Relaxed structures from a DFT study of interstitial Si near the interface of SiO2 on Si(001) (model 3)

They can include metastable forms and reference structures, such as a clean host or a free molecule. Learned potentials proposed many of the starting structures, and made any amorphous part.

A periodic cell (H6O69Si134, charge +2), relaxed in r2SCAN:
209
Lattice="10.8886 0 0 0 10.8886 0 0.5359 0.1607 30.0152" pbc="T T T"
O 8.327 2.715 0.239
O 2.821 8.199 0.152
Si 4.365 4.092 0.648
Si 1.677 7.11 0.631
Si 3.933 9.322 0.64
Si 1.283 1.261 0.701
Si 9.134 9.077 0.741
Si 7.253 1.58 0.777
Si 7.443 7.371 0.76
Si 9.447 3.764 0.856
Si 2.81 5.409 1.862
Si 5.576 8.207 1.937
Si 2.829 0.038 1.971
Si 8.321 5.518 1.955
Si 0.087 8.208 1.969
Si 5.662 2.765 2.051
Si 8.297 10.84 2.075
Si 0.05 2.593 2.177
Si 4.219 1.387 3.327
Si 1.476 4.082 3.317
Si 4.216 6.766 3.255
Si 1.445 9.576 3.339
Si 6.97 4.17 3.379
Si 9.706 6.791 3.366
Si 6.836 9.57 3.392
Si 9.619 1.256 3.508
Si 2.842 8.157 4.617
Si 5.525 0.04 4.749
Si 2.847 2.744 4.681
Si 8.278 2.739 4.732
Si 0.148 5.433 4.721
Si 5.551 5.474 4.706
Si 8.271 8.172 4.67
Si 0.132 10.848 4.807
Si 1.506 6.82 6.04
Si 4.162 9.521 6.039
Si 1.484 1.387 6.07
Si 6.902 1.398 6.085
Si 4.197 4.104 6.054
Si 9.659 4.081 6.072
Si 6.918 6.832 6.054
Si 9.616 9.498 6.091
Si 11.006 2.731 7.437
Si 5.545 2.753 7.423
Si 2.848 5.468 7.418
Si 8.279 5.451 7.395
Si 11.004 8.149 7.407
Si 5.547 8.19 7.405
Si 2.819 10.89 7.403
Si 8.271 10.906 7.421
Si 4.171 1.382 8.739
Si 9.629 1.375 8.793
Si 1.482 4.102 8.772
Si 6.921 4.106 8.77
Si 4.205 6.83 8.786
Si 9.646 6.793 8.755
Si 1.453 9.536 8.76
Si 6.894 9.557 8.77
Si 2.839 2.735 10.119
Si 8.258 2.745 10.146
Si 11.002 5.448 10.12
Si 5.571 5.458 10.132
Si 2.826 8.202 10.126
Si 8.275 8.166 10.078
Si 5.512 10.934 10.096
Si 11 10.896 10.129
Si 9.609 9.525 11.44
Si 1.491 1.368 11.478
Si 6.822 1.41 11.474
Si 4.202 4.093 11.481
Si 9.654 4.096 11.49
Si 1.475 6.813 11.466
Si 6.941 6.824 11.473
Si 4.163 9.606 11.478
Si 5.551 8.226 12.747
Si 8.164 10.866 12.719
Si 11.021 2.714 12.815
Si 2.857 5.46 12.819
Si 8.307 5.468 12.85
Si 10.982 8.17 12.79
Si 5.491 2.752 12.925
Si 2.832 10.95 12.911
Si 9.543 1.31 13.994
Si 4.222 6.899 14.108
Si 1.53 4.062 14.173
Si 6.922 4.131 14.21
Si 9.678 6.834 14.209
Si 1.433 9.515 14.155
Si 6.862 9.545 14.161
Si 4.141 1.417 14.39
Si 8.322 2.699 15.449
Si 10.836 10.832 15.373
Si 11.092 5.45 15.5
Si 5.701 5.7 15.48
Si 2.824 8.189 15.488
Si 8.288 8.232 15.494
Si 5.561 10.879 15.622
Si 2.933 2.981 15.768
O 0.782 1.187 16.061
Si 7.257 1.115 16.824
Si 9.876 3.893 16.759
Si 4.167 4.643 16.784
Si 1.787 6.591 16.846
Si 4.16 9.474 16.895
Si 9.392 9.751 16.866
Si 7.047 6.925 16.982
Si 0.619 2.211 17.301
O 2.15 2.768 17.273
O 3.021 5.649 17.405
O 8.336 10.91 17.403
H 3.327 10.327 17.803
Si 8.63 5.457 18.031
O 5.019 4.057 18.119
O 6.725 1.949 18.195
O 1.078 7.231 18.173
O 9.936 8.96 18.21
Si 5.611 8.328 18.34
O 11.079 1.281 18.554
Si 6.286 3.365 18.727
Si 10.615 7.672 18.924
O 9.58 6.395 18.97
O 7.589 4.381 19.124
O 6.196 9.669 19.16
O 4.969 7.391 19.55
Si 10.931 1.203 20.149
O 4.889 0.886 20.416
O 6.032 3.288 20.425
O 11.017 8.081 20.436
Si 5.749 10.38 20.544
O 9.352 1.17 20.571
O 0.766 2.532 20.699
O 0.701 10.713 20.699
O 3.382 2.986 20.893
Si 7.481 4.268 20.926
O 7.692 5.881 21.112
Si 4.561 7.73 21.082
Si 4.78 2.294 21.167
H 8.551 3.35 21.266
O 4.806 9.318 21.337
O 7.057 10.85 21.348
O 1.657 4.91 21.398
O 3.058 7.236 21.391
Si 10.941 9.387 21.385
Si 1.895 3.304 21.541
Si 8.613 0.208 21.662
O 9.365 9.673 21.672
O 5.522 6.929 22.125
Si 2.374 6.065 22.283
Si 6.873 6.196 22.489
O 5.258 2.322 22.698
O 6.712 4.467 22.656
O 0.797 9.127 22.784
O 1.81 2.716 23.031
O 8.72 0.95 23.082
O 3.55 5.279 23.086
O 1.376 6.671 23.384
Si 6.058 3.296 23.719
O 7.579 6.883 23.707
H 2.009 3.236 23.821
Si 0.666 8.013 23.951
O 10.005 7.659 24.192
O 7.161 2.467 24.498
Si 8.11 1.129 24.563
O 5.167 4.156 24.706
Si 3.842 5.1 24.666
Si 8.658 7.183 24.906
O 7.245 10.703 24.944
O 2.59 4.27 25.255
O 4.123 6.521 25.336
O 1.327 8.53 25.305
O 9.324 1.432 25.559
O 8.829 5.753 25.628
O 5.54 8.74 25.727
H 2.793 10.535 25.778
O 8.098 8.357 25.859
Si 6.947 9.504 26.014
O 0.738 2.675 26.173
Si 4.591 7.624 26.445
Si 2.143 9.389 26.423
Si 2.003 3.574 26.613
Si 10.163 2.199 26.713
O 3.282 8.376 27.015
O 9.36 3.557 27.094
Si 9.007 5.138 27.125
O 3.16 2.645 27.231
O 5.328 4.15 27.423
O 6.931 10.188 27.468
O 1.642 4.774 27.608
O 5.424 6.815 27.57
O 1.119 9.919 27.551
O 5.366 1.444 27.726
O 10.201 6.008 27.797
O 10.375 1.131 27.9
O 7.618 5.345 27.896
Si 4.572 2.825 28.001
Si 6.034 5.427 28.156
Si 6.135 0.247 28.52
Si 0.62 5.511 28.624
Si 11.043 10.702 28.596
O 9.924 9.68 29.165
O 1.422 6.725 29.303
H 7.683 7.317 29.34
O 5.077 10.205 29.307
O 7.203 0.959 29.481
O 4.364 3.124 29.576
H 2.303 2.335 29.675
O 10.975 4.411 29.662
O 5.751 5.34 29.744
O 0.967 0.267 29.907

A periodic cell (H6O69Si134, charge +2), relaxed in r2SCAN:
209
Lattice="10.8886 0 0 0 10.8886 0 0.5359 0.1607 30.0152" pbc="T T T"
O 2.815 8.215 0.147
O 8.314 2.735 0.241
Si 4.372 4.094 0.638
Si 1.67 7.126 0.616
Si 3.93 9.336 0.628
Si 1.286 1.265 0.68
Si 9.139 9.088 0.735
Si 7.25 1.59 0.775
Si 7.443 7.386 0.754
Si 9.433 3.783 0.855
Si 2.811 5.422 1.841
Si 5.575 8.224 1.925
Si 2.833 0.056 1.962
Si 8.314 5.535 1.956
Si 0.089 8.222 1.965
Si 5.661 2.775 2.052
Si 8.303 10.855 2.066
Si 0.049 2.603 2.155
Si 4.213 6.782 3.237
Si 4.219 1.402 3.322
Si 1.475 4.097 3.295
Si 1.446 9.596 3.328
Si 6.965 4.188 3.374
Si 9.705 6.808 3.358
Si 6.836 9.588 3.378
Si 9.622 1.274 3.496
Si 2.843 8.176 4.601
Si 5.529 0.059 4.738
Si 2.846 2.765 4.666
Si 8.281 2.76 4.718
Si 0.152 5.449 4.704
Si 5.546 5.496 4.693
Si 8.272 8.194 4.656
Si 0.135 10.869 4.796
Si 4.196 4.128 6.04
Si 1.507 6.841 6.023
Si 6.917 6.856 6.036
Si 4.163 9.541 6.022
Si 1.486 1.411 6.055
Si 6.905 1.422 6.071
Si 9.662 4.103 6.055
Si 9.615 9.521 6.077
Si 8.275 0.044 7.407
Si 5.55 2.781 7.406
Si 11.009 2.757 7.42
Si 2.85 5.493 7.403
Si 8.282 5.477 7.372
Si 5.551 8.215 7.387
Si 11.006 8.172 7.389
Si 2.824 10.916 7.383
Si 4.176 1.41 8.718
Si 9.645 6.817 8.735
Si 1.455 9.563 8.738
Si 9.634 1.403 8.776
Si 1.484 4.126 8.754
Si 6.927 4.138 8.751
Si 4.208 6.86 8.767
Si 6.895 9.585 8.752
Si 5.515 0.077 10.077
Si 2.845 2.761 10.098
Si 8.266 2.78 10.125
Si 5.577 5.493 10.113
Si 11.004 5.474 10.098
Si 2.83 8.236 10.103
Si 8.276 8.193 10.055
Si 11.009 10.928 10.108
Si 6.824 1.451 11.445
Si 1.478 6.844 11.434
Si 9.613 9.555 11.407
Si 1.507 1.392 11.462
Si 4.207 4.127 11.454
Si 9.668 4.121 11.476
Si 6.937 6.866 11.459
Si 4.158 9.646 11.459
Si 5.541 8.276 12.732
Si 8.173 10.906 12.676
Si 11.048 2.74 12.8
Si 2.861 5.496 12.785
Si 8.311 5.5 12.817
Si 10.997 8.212 12.753
Si 2.841 0.096 12.915
Si 5.486 2.784 12.899
Si 9.568 1.319 13.959
Si 4.199 6.946 14.084
Si 6.844 9.63 14.124
Si 1.575 4.083 14.156
Si 6.922 4.165 14.167
Si 9.687 6.877 14.156
Si 1.438 9.536 14.15
Si 4.149 1.466 14.395
Si 8.322 2.707 15.372
Si 11.121 5.495 15.434
Si 5.677 5.73 15.418
Si 8.287 8.302 15.395
Si 10.841 10.846 15.374
Si 2.818 8.223 15.509
Si 5.586 10.962 15.642
Si 2.973 3.035 15.803
O 0.79 1.189 16.076
Si 9.911 3.894 16.63
Si 4.237 4.688 16.841
Si 1.792 6.581 16.843
Si 9.355 9.77 16.834
Si 7.294 1.211 16.864
Si 6.994 7.05 16.862
Si 4.161 9.548 16.877
Si 0.627 2.22 17.307
O 2.144 2.804 17.278
O 3.039 5.673 17.418
O 8.34 10.943 17.405
Si 8.512 5.446 17.676
H 3.317 10.392 17.782
O 5.19 4.21 18.119
O 6.895 2.142 18.184
O 0.959 7.093 18.182
O 9.819 8.843 18.154
Si 5.581 8.394 18.34
O 11.039 1.331 18.563
Si 6.338 3.449 18.913
Si 10.568 7.662 18.93
O 7.694 4.601 19.102
O 9.441 6.275 19.05
O 6.164 9.689 19.194
O 4.942 7.381 19.459
Si 10.903 1.202 20.167
Si 8.812 5.23 20.264
O 5.919 3.147 20.41
O 10.903 8.041 20.444
O 4.779 0.746 20.578
O 9.332 1.195 20.595
H 9.773 4.207 20.643
Si 5.731 10.322 20.642
O 0.651 10.662 20.63
O 0.76 2.497 20.741
O 3.35 2.878 21.004
Si 4.666 7.57 21.058
Si 4.805 2.243 21.213
O 1.667 4.866 21.414
O 8.16 6.103 21.387
O 3.142 7.141 21.384
O 4.954 9.128 21.425
Si 10.889 9.383 21.395
O 7.052 10.855 21.373
Si 1.892 3.252 21.613
Si 8.588 0.245 21.7
O 9.333 9.696 21.686
O 5.673 6.614 21.877
Si 2.412 6.013 22.296
Si 6.996 6.03 22.56
O 5.307 2.314 22.742
O 0.775 9.097 22.762
O 6.884 4.464 22.918
O 8.721 0.972 23.116
O 1.677 2.728 23.111
O 3.563 5.235 23.119
O 1.383 6.663 23.345
Si 6.114 3.294 23.76
O 7.461 6.963 23.767
H 1.95 3.233 23.888
Si 0.636 7.974 23.932
O 9.971 7.612 24.143
Si 8.109 1.115 24.607
O 7.135 2.407 24.618
Si 3.865 5.045 24.696
O 5.114 4.035 24.771
Si 8.618 7.174 24.897
O 7.29 10.648 24.952
O 2.554 4.3 25.284
O 4.169 6.481 25.342
O 1.279 8.498 25.293
O 9.348 1.39 25.591
O 8.816 5.732 25.6
H 2.766 10.498 25.721
O 5.562 8.722 25.754
O 8.136 8.333 25.917
Si 6.977 9.475 26.035
O 0.741 2.678 26.208
Si 4.601 7.602 26.442
Si 2.126 9.36 26.389
Si 2.007 3.577 26.636
Si 10.165 2.192 26.729
O 3.269 8.35 26.976
O 9.349 3.547 27.099
Si 9.006 5.133 27.097
O 3.176 2.647 27.232
O 5.35 4.156 27.442
O 1.123 9.913 27.531
O 6.949 10.182 27.484
O 5.411 6.819 27.605
O 5.383 1.448 27.724
O 1.669 4.76 27.663
O 10.216 6.001 27.751
O 10.389 1.14 27.935
O 7.634 5.368 27.897
Si 4.588 2.829 27.994
Si 6.051 5.436 28.164
Si 6.144 0.248 28.513
Si 0.615 5.525 28.616
Si 11.061 10.695 28.586
O 9.939 9.677 29.164
O 1.398 6.755 29.296
H 7.691 7.331 29.333
O 5.072 10.216 29.299
O 7.2 0.957 29.493
H 2.295 2.341 29.649
O 4.373 3.122 29.575
O 10.951 4.452 29.672
O 5.78 5.338 29.759
O 1 0.242 29.901

A periodic cell (H6O69Si134), relaxed in r2SCAN:
209
Lattice="10.8886 0 0 0 10.8886 0 0.5359 0.1607 30.0152" pbc="T T T"
O 2.806 8.216 0.155
O 8.287 2.729 0.257
Si 4.388 4.07 0.631
Si 1.665 7.118 0.616
Si 3.927 9.336 0.627
Si 1.278 1.273 0.679
Si 9.148 9.078 0.748
Si 7.24 1.565 0.786
Si 7.436 7.389 0.774
Si 9.388 3.792 0.879
Si 2.815 5.41 1.829
Si 5.565 8.229 1.938
Si 2.821 0.057 1.964
Si 8.28 5.535 1.992
Si 0.087 8.206 1.982
Si 5.648 2.752 2.066
Si 8.306 10.847 2.08
Si 10.92 2.61 2.151
Si 4.199 6.782 3.243
Si 4.199 1.396 3.34
Si 1.464 4.1 3.293
Si 1.435 9.597 3.337
Si 6.934 4.181 3.397
Si 9.689 6.806 3.38
Si 6.828 9.591 3.393
Si 9.612 1.282 3.507
Si 2.831 8.179 4.613
Si 2.827 2.769 4.678
Si 8.267 2.764 4.736
Si 0.142 5.449 4.718
Si 5.522 5.499 4.712
Si 8.258 8.198 4.678
Si 5.516 0.06 4.755
Si 0.123 10.876 4.806
Si 1.49 6.849 6.038
Si 4.148 9.545 6.041
Si 1.467 1.419 6.073
Si 6.886 1.43 6.089
Si 4.17 4.135 6.059
Si 9.647 4.109 6.075
Si 6.897 6.86 6.056
Si 9.6 9.534 6.094
Si 8.257 0.055 7.428
Si 5.529 2.792 7.424
Si 10.991 2.764 7.444
Si 2.828 5.504 7.425
Si 8.264 5.486 7.395
Si 5.533 8.222 7.411
Si 10.99 8.185 7.407
Si 2.807 10.925 7.403
Si 4.152 1.425 8.74
Si 9.611 1.417 8.802
Si 1.46 4.145 8.778
Si 6.903 4.149 8.774
Si 9.623 6.839 8.754
Si 4.186 6.87 8.793
Si 1.437 9.576 8.762
Si 6.874 9.598 8.774
Si 5.495 0.094 10.098
Si 2.823 2.782 10.122
Si 5.556 5.507 10.14
Si 10.978 5.499 10.12
Si 2.811 8.25 10.133
Si 8.256 8.214 10.084
Si 10.984 10.938 10.134
Si 8.241 2.794 10.154
Si 9.587 9.576 11.449
Si 1.471 1.419 11.48
Si 6.801 1.461 11.479
Si 4.184 4.145 11.487
Si 9.632 4.157 11.497
Si 1.448 6.867 11.466
Si 6.918 6.882 11.483
Si 4.145 9.663 11.485
Si 8.147 10.926 12.728
Si 11.004 2.774 12.813
Si 2.829 5.516 12.814
Si 10.96 8.224 12.799
Si 5.537 8.296 12.761
Si 2.814 0.123 12.919
Si 5.478 2.809 12.931
Si 8.285 5.531 12.861
Si 9.509 1.397 13.996
Si 4.182 6.967 14.094
Si 1.511 4.117 14.174
Si 6.899 4.197 14.218
Si 9.656 6.898 14.227
Si 1.401 9.586 14.16
Si 6.852 9.616 14.186
Si 4.123 1.482 14.398
Si 5.656 5.773 15.449
Si 10.8 10.922 15.371
Si 8.312 2.786 15.47
Si 11.059 5.483 15.499
Si 2.796 8.261 15.486
Si 8.271 8.296 15.524
Si 5.554 10.969 15.639
Si 2.926 3.059 15.779
O 0.747 1.267 16.065
Si 9.848 3.975 16.819
Si 4.172 4.713 16.811
Si 1.746 6.645 16.822
Si 7.216 1.253 16.879
Si 7.019 6.95 16.946
Si 4.143 9.55 16.88
Si 9.361 9.862 16.876
Si 0.599 2.278 17.329
O 2.132 2.834 17.262
O 8.302 0.127 17.393
O 2.985 5.715 17.37
H 3.287 10.401 17.764
O 5.034 4.168 18.089
Si 8.514 5.465 18.116
O 0.986 7.266 18.12
O 6.694 2.089 18.194
O 9.995 9.146 18.21
Si 5.581 8.347 18.289
O 11.127 1.332 18.587
Si 6.219 3.462 18.903
O 9.384 6.646 18.852
Si 10.55 7.772 18.886
O 7.508 4.503 19.105
O 6.172 9.628 19.169
O 4.887 7.351 19.395
H 9.814 4.512 19.902
Si 10.911 1.159 20.175
O 5.686 3.146 20.373
O 11.001 8.09 20.403
O 9.327 1.024 20.505
O 4.799 0.653 20.595
Si 5.754 10.236 20.627
O 0.723 10.679 20.707
O 0.647 2.472 20.846
Si 8.717 4.123 20.917
Si 4.738 7.484 21.008
Si 4.75 2.146 21.234
O 3.231 2.642 21.171
O 3.236 7.034 21.406
O 4.983 9.041 21.412
Si 10.962 9.359 21.403
O 7.081 10.717 21.381
O 1.719 4.792 21.476
O 8.325 5.658 21.49
Si 8.612 0.157 21.68
Si 1.805 3.175 21.712
O 5.835 6.562 21.733
O 9.413 9.645 21.773
Si 2.487 5.938 22.321
Si 7.1 5.934 22.508
O 5.342 2.211 22.739
O 0.857 9.041 22.771
O 8.716 0.939 23.08
O 1.523 2.744 23.238
O 6.686 4.514 23.154
O 3.636 5.161 23.163
O 1.492 6.615 23.394
O 7.548 6.971 23.671
Si 6.045 3.199 23.815
Si 0.715 7.924 23.933
H 1.774 3.314 23.972
O 10.065 7.545 24.199
Si 8.128 1.083 24.569
O 7.127 2.347 24.65
Si 3.88 4.947 24.738
Si 8.651 7.132 24.839
O 4.945 3.748 24.869
O 7.334 10.607 24.96
O 1.346 8.478 25.3
O 2.485 4.389 25.361
O 4.31 6.357 25.388
O 9.384 1.369 25.545
O 8.782 5.685 25.574
O 5.595 8.676 25.767
H 2.865 10.447 25.806
O 8.168 8.279 25.892
Si 7.02 9.425 26.022
O 0.778 2.645 26.258
Si 2.189 9.296 26.414
Si 4.668 7.529 26.453
Si 10.182 2.15 26.703
Si 2.034 3.561 26.678
O 3.315 8.249 26.985
O 9.366 3.506 27.085
Si 9.044 5.099 27.055
O 3.249 2.643 27.196
O 5.464 4.127 27.462
O 6.978 10.128 27.486
O 10.303 5.955 27.642
O 5.491 6.797 27.649
O 1.178 9.851 27.563
O 5.429 1.419 27.719
O 1.723 4.654 27.813
O 10.39 1.074 27.899
Si 4.653 2.812 27.971
O 7.728 5.357 27.95
Si 6.139 5.413 28.192
Si 6.173 0.206 28.502
Si 0.625 5.51 28.621
Si 11.087 10.656 28.574
O 9.968 9.645 29.176
O 1.389 6.759 29.294
O 5.081 10.197 29.294
H 7.69 7.333 29.353
O 7.215 0.911 29.506
O 4.404 3.106 29.553
H 2.307 2.358 29.665
O 10.863 4.521 29.7
O 5.839 5.303 29.785
O 1.008 0.25 29.887

A periodic cell (H6O69Si134, charge +2), relaxed in r2SCAN:
209
Lattice="10.8886 0 0 0 10.8886 0 0.5359 0.1607 30.0152" pbc="T T T"
O 2.811 8.186 0.165
O 8.333 2.701 0.26
Si 4.383 4.069 0.622
Si 1.672 7.086 0.604
Si 3.925 9.313 0.614
Si 1.268 1.226 0.672
Si 7.436 7.337 0.708
Si 9.12 9.063 0.681
Si 7.242 1.578 0.767
Si 9.473 3.737 0.847
Si 2.817 5.385 1.854
Si 8.313 5.495 1.937
Si 0.066 8.191 1.948
Si 5.575 8.175 1.909
Si 2.813 0.014 1.969
Si 5.649 2.745 2.069
Si 8.288 10.809 2.062
Si 0.06 2.552 2.182
Si 4.209 6.746 3.228
Si 4.205 1.356 3.316
Si 1.473 4.057 3.297
Si 9.692 6.769 3.342
Si 1.429 9.547 3.313
Si 6.963 4.153 3.362
Si 6.825 9.536 3.367
Si 9.604 1.226 3.485
Si 2.827 8.125 4.612
Si 2.83 2.71 4.683
Si 8.26 2.707 4.729
Si 0.133 5.401 4.708
Si 5.537 5.452 4.703
Si 8.256 8.137 4.67
Si 5.509 10.889 4.74
Si 0.114 10.808 4.803
Si 4.179 4.075 6.035
Si 1.486 6.787 6.02
Si 6.896 6.801 6.048
Si 4.141 9.488 6.025
Si 1.459 1.353 6.056
Si 6.88 1.361 6.066
Si 9.641 4.05 6.053
Si 9.595 9.468 6.078
Si 5.521 2.712 7.418
Si 10.976 2.692 7.439
Si 2.823 5.43 7.416
Si 8.253 5.405 7.398
Si 10.989 8.111 7.406
Si 5.517 8.152 7.412
Si 2.794 10.85 7.405
Si 8.244 10.867 7.423
Si 4.14 1.348 8.727
Si 9.615 6.76 8.735
Si 9.592 1.339 8.786
Si 1.448 4.069 8.756
Si 6.882 4.062 8.762
Si 4.169 6.792 8.78
Si 1.426 9.501 8.757
Si 6.863 9.521 8.761
Si 2.803 2.697 10.114
Si 5.529 5.409 10.141
Si 10.967 5.414 10.119
Si 8.238 8.114 10.075
Si 2.792 8.157 10.142
Si 10.958 10.849 10.135
Si 5.481 10.892 10.101
Si 8.212 2.694 10.16
Si 9.565 9.468 11.433
Si 1.444 1.34 11.455
Si 6.775 1.362 11.491
Si 4.145 4.055 11.483
Si 9.589 4.081 11.466
Si 1.427 6.776 11.47
Si 6.9 6.776 11.464
Si 4.136 9.562 11.475
Si 8.115 10.78 12.733
Si 10.962 2.696 12.785
Si 2.799 5.419 12.84
Si 10.919 8.111 12.813
Si 5.522 8.165 12.762
Si 5.436 2.715 12.936
Si 8.252 5.426 12.875
Si 2.789 10.912 12.887
Si 9.478 1.3 13.928
Si 4.185 6.845 14.119
Si 1.387 9.489 14.117
Si 1.406 4.061 14.166
Si 6.849 4.103 14.224
Si 6.838 9.443 14.203
Si 9.613 6.784 14.253
Si 4.069 1.374 14.368
Si 10.767 10.819 15.3
Si 8.246 2.62 15.408
Si 5.651 5.668 15.543
Si 2.771 8.156 15.461
Si 10.975 5.391 15.59
Si 8.235 8.113 15.622
Si 5.488 10.801 15.576
Si 2.823 2.963 15.703
O 0.703 1.106 16.084
Si 7.143 1.05 16.793
Si 9.718 3.806 16.786
Si 4.066 4.571 16.775
Si 1.721 6.589 16.846
Si 9.372 9.758 16.826
Si 4.102 9.428 16.879
Si 7.016 6.787 17.132
O 2.029 2.784 17.179
Si 0.523 2.165 17.305
O 2.942 5.624 17.346
O 8.283 10.883 17.321
H 3.247 10.313 17.728
O 4.763 3.821 18.033
O 6.494 1.793 18.083
O 10.179 9.231 18.134
Si 8 4.752 18.176
O 1.134 7.329 18.16
Si 5.566 8.33 18.368
O 11.113 1.293 18.624
Si 6.18 3.301 18.625
Si 10.92 8.11 19.033
O 6.123 9.715 19.088
O 9.799 7.079 19.537
O 4.918 7.438 19.574
O 8.576 4.839 19.702
Si 11.016 1.572 20.221
O 5.945 3.181 20.217
O 0.778 8.768 20.301
O 0.808 3.009 20.424
Si 5.858 10.424 20.546
O 4.841 0.797 20.577
Si 9.353 5.937 20.596
O 9.456 1.531 20.666
O 0.916 0.407 21.04
O 3.395 2.957 20.962
Si 4.871 2.342 21.102
O 7.251 10.985 21.094
O 1.968 5.197 21.18
Si 4.795 7.721 21.177
H 10.462 5.348 21.326
Si 1.968 3.577 21.4
Si 11.233 9.83 21.442
O 5.247 9.245 21.48
O 9.611 9.924 21.46
Si 8.735 0.395 21.583
O 8.296 6.583 21.62
O 3.262 7.501 21.623
O 5.712 6.677 21.982
Si 2.478 6.259 22.285
O 5.394 2.473 22.629
Si 7.102 6.18 22.615
O 1.497 3.125 22.875
O 7.058 4.579 22.877
O 0.844 9.363 22.899
O 8.724 0.902 23.106
O 3.517 5.391 23.166
O 1.287 6.805 23.229
Si 6.219 3.422 23.649
H 1.936 3.426 23.676
Si 0.607 8.111 23.902
O 7.376 6.991 23.987
O 9.925 7.803 24.11
O 7.167 2.468 24.54
Si 8.084 1.138 24.555
O 5.222 4.169 24.681
Si 3.912 5.096 24.686
Si 8.647 7.281 24.941
O 7.231 10.706 24.976
O 2.658 4.242 25.272
O 1.261 8.453 25.335
O 4.137 6.498 25.437
O 9.298 1.397 25.592
O 9.01 5.864 25.652
H 2.714 10.511 25.683
O 5.574 8.738 25.812
O 8.18 8.424 26.001
Si 6.979 9.519 26.048
O 0.725 2.658 26.121
Si 2.104 9.37 26.373
Si 4.587 7.639 26.485
Si 1.977 3.568 26.565
Si 10.151 2.211 26.677
O 3.271 8.421 27.017
O 9.387 3.589 27.091
Si 9.005 5.168 27.102
O 3.069 2.637 27.307
O 5.225 4.18 27.438
O 1.545 4.777 27.541
O 1.113 9.935 27.534
O 6.939 10.22 27.511
O 5.323 1.463 27.728
O 5.36 6.854 27.689
O 7.556 5.338 27.782
O 10.39 1.182 27.921
Si 4.51 2.832 27.993
O 10.101 6.001 27.978
Si 5.996 5.436 28.131
Si 6.104 0.273 28.502
Si 0.596 5.483 28.623
Si 11.034 10.721 28.552
O 9.904 9.696 29.133
O 1.437 6.688 29.295
H 7.671 7.262 29.297
O 5.05 10.231 29.314
O 7.148 0.991 29.499
O 4.35 3.098 29.595
H 2.299 2.307 29.666
O 11.061 4.373 29.719
O 5.808 5.288 29.75
O 0.942 0.233 29.911
